Calculated properties

Crystal & Case & Method & Remark & E$_{a}$ from the adsorbed reactant [eV] & Transition-state energy relative to the gas-phase reactant [eV] & Transition-state energy relative to that on the clean surface, both referenced to the gas phase [eV] \\
\hline
the reaction Ru(chd)(CO)3* → Ru(chd)(CO)2* + CO* on Ru(0001) precovered with 7.5 NH per nm² & 1.59 nm² cell, chd: 1,3-cyclohexadiene & r2SCAN+rVV10//rev-vdW-DF2 & the same calculation in rev-vdW-DF2 missed its lab check on clean surfaces' barriers; the top lies below the separated reactants or products & -0.04 & -3.64 & 0.53 \\